Calculated properties

* In7P6Sb (P1): r²SCAN+SOC calculated maximum gap around the Fermi energy 0.438 eV, calculated occupied-unoccupied gap 0.438 eV
* BaBe2ZnB2O6F2 (P-3): GW (G0W0 from r²SCAN) calculated maximum gap around the Fermi energy 8.034 eV, calculated occupied-unoccupied gap 8.034 eV
* Pb3TeO4I2 (C2), neutral O vacancy defect (VO), supercell size: 30 atoms: PBEsol calculated maximum gap around the Fermi energy 1.139 eV, calculated occupied-unoccupied gap 1.139 eV
* VHfSi2O7 (C2), Se at the O position (Se_O) (site 1 of 4), 1 out of 21: HISS calculated maximum gap around the Fermi energy 4.259 eV, calculated occupied-unoccupied gap 4.259 eV, cell spin magnetic moment 9 μB, largest atomic spin magnetic moment 2.456 μB
* CdHgMgTe3 (P3m1), Al at the Hg position (AlHg) (site 2 of 2), 1 out of 6: PBE0 (remark: doubtful) calculated maximum gap around the Fermi energy 0.542 eV, cell spin magnetic moment 0.000 μB, largest atomic spin magnetic moment 0.000 μB
* AgPS4 (P-1), neutral Ag vacancy defect (VAg) (site 2 of 2), supercell size: 36 atoms: LDA calculated maximum gap around the Fermi energy 0.569 eV, calculated occupied-unoccupied gap 0.153 eV
* γ-dimagnesium silicate: HSE06 calculated maximum gap around the Fermi energy 6.984 eV, calculated occupied-unoccupied gap 6.984 eV [experiment: Mg2SiO4 (forsterite, Pnma): band gap = 8.7 eV (300 K, normal-incidence specular reflectance)]
* ScAl5N6 (P3m1): HSE06 calculated maximum gap around the Fermi energy 4.348 eV, calculated occupied-unoccupied gap 4.348 eV
* Cd3ZnTe4 (Pm): CAM-B3LYP calculated maximum gap around the Fermi energy 4.108 eV, calculated occupied-unoccupied gap 4.108 eV
* ordered In0.125Ga0.875P (R3m): HSE06 calculated maximum gap around the Fermi energy 1.984 eV, calculated occupied-unoccupied gap 1.984 eV
* Ga4MgO7 (C2/c): HSE06 calculated maximum gap around the Fermi energy 4.517 eV, calculated occupied-unoccupied gap 4.517 eV
* Nb2BiCsO7 (Pmc21): PBEsol0 calculated maximum gap around the Fermi energy 4.757 eV, calculated occupied-unoccupied gap 4.757 eV